DFT results

crystal & symmetry & theory & shear modulus [GPa] & Young's modulus [GPa] \\
\hline
NiO4U & Imma & r²SCAN+U+rVV10 & 64 & 167 \\
ordered In0.5Al0.5N & I-42d & r²SCAN+rVV10 & 88 & 227 \\
H2MgO6Se2 & P2_1/c & r²SCAN+rVV10 & 28 & 70 \\
Zr27VTe26 & P-6m2 & DFT (r2SCAN) & 55 & 138 \\